DFT results

When BiCmV$_6$O$_{18}$ (P1) is calculated with DFT (r2SCAN), the bulk modulus B is 34 GPa.
We ran DFT (r2SCAN) on TaSr$_2$N$_3$ (Cmc2$_1$) and found that its bulk modulus B is 91 GPa.
When Ti$_4$ZnSe$_8$I (R3m) is calculated with r2SCAN+rVV10, the bulk modulus B is 18 GPa.
When CuAlGeSiP4 (Pc) is calculated with DFT (r2SCAN), the bulk modulus B is 97 GPa.
When Zr$_2$Si$_2$SbTe (P4/nmm) is calculated with DFT (r2SCAN), the bulk modulus B is 55 GPa.
We ran DFT (r2SCAN) on Mn$_2$YSi$_2$ (I4/mmm) and found that its bulk modulus B is 128 GPa.
When CrSi2-type tantalum digermanide is calculated with DFT (r2SCAN), the bulk modulus B is 163 GPa.
We ran r2SCAN+U on Cu2Ni2TeO6 (C2/m) and found that its bulk modulus B is 116 GPa.
We ran r2SCAN+U+rVV10 on Bi$_2$Sb$_3$Te$_5$ (Pm) and found that its bulk modulus B is 36 GPa.
We ran r2SCAN+rVV10 on Hg$_{22}$Mg$_8$AgGdTe$_{32}$ (Cm) and found that its bulk modulus B is 41 GPa.
We ran DFT (r2SCAN) on Al$_2$Ir$_3$Ru$_2$ZrHf$_2$LiSi (Imm2) and found that its bulk modulus B is 204 GPa.
When BeSiP2 (Cmmm) is calculated with DFT (r2SCAN), the bulk modulus B is 91 GPa.
When Hf$_2$Si$_3$Te (Cmcm) is calculated with r2SCAN+rVV10, the bulk modulus B is 72 GPa.
When Sc$_5$Sb$_4$Se (Immm) is calculated with DFT (r2SCAN), the bulk modulus B is 73 GPa.
When Al$_6$BeLi$_4$SiO$_8$N$_4$ (Pmn2$_1$) is calculated with r2SCAN+rVV10, the bulk modulus B is 131 GPa.
We ran DFT (r2SCAN) on SnRu$_4$Ti$_2$Si (P4/mmm) and found that its bulk modulus B is 244 GPa.
We ran DFT (r2SCAN) on Fe$_3$O$_7$As (R3m) and found that its bulk modulus B is 143 GPa.
When In$_5$Rh$_3$Te$_2$ (I$\bar{4}$3m) is calculated with DFT (PBEsol), the bulk modulus B is 106 GPa.
When Ni(HNO3)(NO3)2 (P1) is calculated with r2SCAN+U+rVV10, the bulk modulus B is 29 GPa.
When AgRbTe (P2$_1$3) is calculated with DFT (PBEsol), the bulk modulus B is 25 GPa.
We ran DFT (r2SCAN) on AlGaZn$_4$As$_2$Se$_4$ (Pmm2) and found that its bulk modulus B is 67 GPa.
When Y$_3$AsS$_3$ (Pm$\bar{3}$m) is calculated with DFT (r2SCAN), the bulk modulus B is 80 GPa.
We ran DFT (r2SCAN) on Ir$_3$Os (P6$_3$/mmc) and found that its bulk modulus B is 391 GPa.
When SrHf2ZrN4 (P2/m) is calculated with DFT (r2SCAN), the bulk modulus B is 216 GPa.
When ZnCu$_{16}$Sr$_7$O$_{24}$ (P1) is calculated with DFT (r2SCAN), the bulk modulus B is 102 GPa.
When Nb$_3$VO$_{22}$S$_4$ (P$\bar{1}$) is calculated with r2SCAN+rVV10, the bulk modulus B is 35 GPa.
We ran r2SCAN+rVV10 on Zr$_2$Hf$_2$Y$_3$CsN$_8$ (R$\bar{3}$m) and found that its bulk modulus B is 173 GPa.
When BaIr2O6 (P63/mcm) is calculated with DFT (r2SCAN), the bulk modulus B is 97 GPa.
We ran DFT (r2SCAN) on TaYLaLiO$_6$ (Pc) and found that its bulk modulus B is 110 GPa.
We ran DFT (r2SCAN) on Nb$_3$Bi$_2$BaTlO$_{12}$ (R32) and found that its bulk modulus B is 48 GPa.
When Fe$_3$YSi$_2$ (P6/mmm) is calculated with DFT (r2SCAN), the bulk modulus B is 138 GPa.
We ran DFT (r2SCAN) on WNa$_5$SbSe$_8$ (C2) and found that its bulk modulus B is 15 GPa.